Simulation summary

crystal, space group, system, method, remark, result
Cd3Mn2Te5, R-3m, "+2.25% uniaxial strain along [11-20], other dimensions held", DFT-PBEsol, not the ground state, average nearest-neighbor distance 2.885 Å; smallest first-neighbour distance of cadmium 2.928 Å; longest Cd bond length in the first coordination shell 3.138 Å
2H-AuAlO₂, -, "(0001) in-plane biaxial strain of +1%, no out-of-plane cell relaxation", DFT-PBEsol, -, average nearest-neighbor distance 1.986 Å; smallest first-neighbour distance of aluminum 1.940 Å; longest Al bond length in the first coordination shell 1.940 Å
V₃TaNb₂C₆, "P6̄, no. 174", +1.2% [112̄0]/[11̄00] shear strain, DFT-PBEsol, -, average nearest-neighbor distance 2.038 Å; smallest first-neighbour distance of tantalum 2.224 Å; longest Ta bond length in the first coordination shell 2.226 Å
LiSi₂C₄, "Amm2, no. 38", in the unit cell of LiGe₂C₄, DFT-PBE, -, average nearest-neighbor distance 1.728 Å; average nearest-neighbor distance at the 4-coordinate Si site 2.251 Å